First-principles data

Ga2SiS in I-42d, tetragonal; PBEsol; bulk modulus: 69 GPa
MnPd8 in I4/mmm, (110) surface, 11.6 Å film; mBEEF; density of states within about 0.2 eV of the Fermi level: 0.871 states/eV per atom; spin polarisation near the Fermi level: -26.48 %; largest spin moment on one atom: 4.185 μB
BaMgAu2Al2(11-20) in P-3m1, trigonal, 6.7 Å slab; mBEEF; density of states within about 0.2 eV of the Fermi level: 0.655 states/eV per atom
ZrNiInSe3 in Cmcm, orthorhombic; optB88-vdW; density of states within about 0.4 eV of the Fermi level: 0.590 states/eV per atom
Fe5Pt4Ni7 in Pmmm, orthorhombic, Zn_Ni (site 1 of 5), Zn doping level: 7.14%; PBEsol; lattice constant a: 3.630 Å; lattice constant b: 3.678 Å; lattice constant c: 14.49 Å; mean distance from the doped site to its 12 nearest neighbours: 2.598 Å; change in volume per atom: 0.791 %
YSc3GaN5 in Imm2, orthorhombic; PBEsol; electron effective mass: 0.28 m_e
AgCuHgGeS4 in I-4, As substituting for S, 1 in 16; PBEsol; substitution energy: 1.1 eV
Ga5AlP5As in P1, triclinic, S_P (site 4 of 5), substituted fraction x = 1/10; r²SCAN; lattice constant a: 3.866 Å; lattice constant b: 6.889 Å; lattice constant c: 10.22 Å; mean distance from the doped site to its 4 nearest neighbours: 2.440 Å; change in volume per atom: 0.676 %
BaAgSn(001) in P2_13, cubic, 14.5 Å slab; TASK; density of states within about 0.2 eV of the Fermi level: 0.483 states/eV per atom
Y2PtGa2, (010) film, about 8 Å thick (on the ordered crystal's own axes); PBEsol; work function: 3.8 eV
MgBi2O6 in P42/mnm, Co substituting for Mg, 1 in 4; PBEsol (remark: doubtful: the moment doesn't fit the electron count, so bands are partly filled on this k-mesh); net spin moment of the cell: 3.781 μB; largest spin moment on one atom: 2.652 μB
Ti3Zn2O(001) in P4_132, cubic, 10.1 Å slab; HSE06; calculated band gap: 0.0 eV
TlMnCl3(001) in Pnma, orthorhombic, 14.4 Å slab; HSE12s; ionization potential: 7.1 eV
BaZnGe(11-20) in P6_3/mmc, hexagonal, 6.6 Å slab; PET-OMAD-S (machine-learned potential); surface energy: 0.8 J/m2
InCrS3, Sb_S (next to 1 Cr and 2 In) in a sheet, substituted fraction x = 1/12; PBEsol (remark: doubtful: the moment doesn't fit the electron count, so bands are partly filled on this k-mesh); calculated gap between filled and empty levels: 0.000 eV
4Hc-TaSe2, Ge_Se (site 2 of 4), Ge doping level: 12.5%; LDA; density of states within about 0.4 eV of the Fermi level: 0.617 states/eV per atom
Zr2TiGa2 in C2/m, monoclinic, Mo_Ti, substituted fraction x = 1/7; vdW-DF-cx; density of states within about 0.4 eV of the Fermi level: 0.942 states/eV per atom
AgBi3O4Br2 in Amm2, (110) surface, 7.8 Å film; PBEsol; surface energy: 0.5 J/m2
In2AlP3 in C222, orthorhombic, neutral P_In (site 2 of 3), periodic cell with 48 atoms; DD-r2SCANH; calculated widest gap near the Fermi level: 1.121 eV; calculated gap between filled and empty levels: 0.998 eV
LaPd2Sn2 in C2/m, (010) surface, 3.4 Å film; HSE06; density of states within about 0.2 eV of the Fermi level: 0.691 states/eV per atom
AuAgIn4 in P4/mmm, tetragonal, Cd_Ag, substituted fraction x = 1/4; HSE12 (remark: doubtful); density of states within about 0.4 eV of the Fermi level: 0.284 states/eV per atom
La3CrAlS7 in P6_3, hexagonal; r²SCAN; largest spin moment on one atom: 3.550 μB
tetragonal scheelite BiVO4, W_V, substituted fraction x = 1/4; mBEEF; net spin moment of the cell: 1 μB; largest spin moment on one atom: 0.487 μB
ordered Sc3In0.5Ga0.5 in P4/mmm, tetragonal, neutral V_Sc (next to 4 In and 8 Sc), 32-atom supercell, referenced to the pure elements; PBEsol; formation energy: 1.5 eV